DFT results

Compound; Space group; System; Method; Remark; Result
Na₂K₃Cl₅; No. 71; -0.5% [010] uniaxial strain; GGA-PBEsol; -; "first-shell Cl bond distance (max.) 3.124 angstrom; mean transverse normal strain 0.065 %"
AsCl3; P212121; -3% uniaxial strain along [001]; r²SCAN+D3(BJ); -; "first-shell Cl bond distance (max.) 2.198 angstrom; mean transverse normal strain 0.910 %"
RbCs₃Cl₄; No. 65; -; GGA-PBE; -; first-shell Cl bond distance (max.) 4.259 angstrom
AgLi₃Cl₃Br; No. 107; -; GGA-PBE; doubtful; first-shell Cl bond distance (max.) 2.893 angstrom
GaZnS₂Cl; No. 10; at 1.5 gigapascals; GGA-PBE; -; "first-shell Cl bond distance (max.) 2.665 angstrom; volume strain ε_V -3.696 %"
Bi4O4Cl3Br; Amm2; +3% biaxial strain in the (001) plane; PBE+D3(BJ); -; "first-shell Cl bond distance (max.) 4.033 angstrom; (001) out-of-plane strain -4.359 %"
H4FeO2Cl2; C2/m; +1.5% biaxial strain in the (010) plane; GGA-PBEsol; -; "first-shell Cl bond distance (max.) 2.137 angstrom; (010) out-of-plane strain -1.368 %"
zirconium chloride (ZrCl₄); No. 13; -1% [100] uniaxial strain; PBE+D3(BJ); -; "first-shell Cl bond distance (max.) 2.680 angstrom; mean transverse normal strain 0.288 %"
niobium(IV) chloride (NbCl₄); No. 12; at 2 gigapascals; PBE+D3(BJ); -; "first-shell Cl bond distance (max.) 2.516 angstrom; volume strain ε_V -8.680 %"
LuYCl₆; No. 5; +1% [100] uniaxial strain; PBE+D3(BJ); -; "first-shell Cl bond distance (max.) 2.650 angstrom; mean transverse normal strain -0.315 %"
hafnium(IV) chloride (HfCl₄); No. 13; +1.5% (001) biaxial strain; PBE+D3(BJ); -; "first-shell Cl bond distance (max.) 2.651 angstrom; (001) out-of-plane strain -0.751 %"
Ag3Cu2Cl5; C2/m; -3% biaxial strain in the (010) plane; GGA-PBEsol; -; first-shell Cl bond distance (max.) 2.719 angstrom
Rb₂FCl; No. 28; -0.5% [100] uniaxial strain; GGA-PBE; -; "first-shell Cl bond distance (max.) 3.306 angstrom; mean transverse normal strain 0.122 %"
vanadium oxymonochloride (VOCl); No. 59; -2.4% (001) biaxial strain; r²SCAN+D3(BJ); -; "first-shell Cl bond distance (max.) 2.356 angstrom; (001) out-of-plane strain 2.502 %"
orthorhombic CaCl2; Pnnm; +2% biaxial strain in the (100) plane; GGA-PBEsol; -; "first-shell Cl bond distance (max.) 2.734 angstrom; (100) out-of-plane strain -2.405 %"
Zr₂Br₅Cl₃; No. 1; -; PBE+D3(BJ); -; first-shell Cl bond distance (max.) 2.680 angstrom
tetrachlorotitanium (TiCl₄); No. 13; -1.6% (001) biaxial strain; PBE+D3(BJ); -; "first-shell Cl bond distance (max.) 2.563 angstrom; (001) out-of-plane strain 1.185 %"
SnK₂GeCl₆; No. 6; +0.75% (100) biaxial strain; r²SCAN; -; first-shell Cl bond distance (max.) 2.562 angstrom
BeBrCl; No. 46; +2% [001] uniaxial strain; r²SCAN+D3(BJ); -; "first-shell Cl bond distance (max.) 2.025 angstrom; mean transverse normal strain -0.538 %"
HfBaGe₂Cl; No. 9; +2.4% [100] uniaxial strain; r²SCAN; -; "first-shell Cl bond distance (max.) 2.653 angstrom; mean transverse normal strain -0.502 %"
YTaBr7Cl; P1; -; PBE+D3(BJ); -; first-shell Cl bond distance (max.) 2.405 angstrom
bismuth selenide chloride (BiSeCl); No. 62; -; PBE+D3(BJ); -; first-shell Cl bond distance (max.) 2.945 angstrom
aluminium trichloride (AlCl₃); No. 12; -2.4% (001) biaxial strain; PBE+D3(BJ); -; "first-shell Cl bond distance (max.) 2.316 angstrom; (001) out-of-plane strain 0.634 %"
manganous chloride (MnCl₂); No. 12; -1% [100] uniaxial strain; rev-vdW-DF2; -; "first-shell Cl bond distance (max.) 2.524 angstrom; mean transverse normal strain 0.278 %"
NaSbBr₂Cl₂; No. 6; +3% (100) biaxial strain; PBE+D3(BJ); -; "first-shell Cl bond distance (max.) 2.975 angstrom; (100) out-of-plane strain -2.973 %"
Ag2H2PCl; Pm; -0.5% biaxial strain in the (100) plane; PBE+D3(BJ); -; first-shell Cl bond distance (max.) 1.409 angstrom
VAsCl; No. 38; -0.8% [001] uniaxial strain; PBE+D3(BJ); -; "first-shell Cl bond distance (max.) 2.388 angstrom; mean transverse normal strain 0.364 %"
demicheleite-(Cl) (BiSCl); Pnma; -0.5% biaxial strain in the (001) plane; r²SCAN+D3(BJ); -; "first-shell Cl bond distance (max.) 2.910 angstrom; (001) out-of-plane strain 0.848 %"
Pb₂Cs₂Cl₃Br₃; No. 8; +1.6% (100) biaxial strain; LDA; -; "first-shell Cl bond distance (max.) 2.849 angstrom; (100) out-of-plane strain -1.784 %"
CdBiS2Cl; Pnma; -2% biaxial strain in the (100) plane; GGA-PBEsol; -; "first-shell Cl bond distance (max.) 2.650 angstrom; (100) out-of-plane strain 2.442 %"
IrNiCl₆; No. 5; -4.5% [100] uniaxial strain; PBE+D3(BJ); -; "first-shell Cl bond distance (max.) 2.352 angstrom; mean transverse normal strain 1.165 %"
Cs₄ClBr₃; No. 65; -0.5% (001) biaxial strain; GGA-PBE; -; "first-shell Cl bond distance (max.) 3.703 angstrom; (001) out-of-plane strain 0.186 %"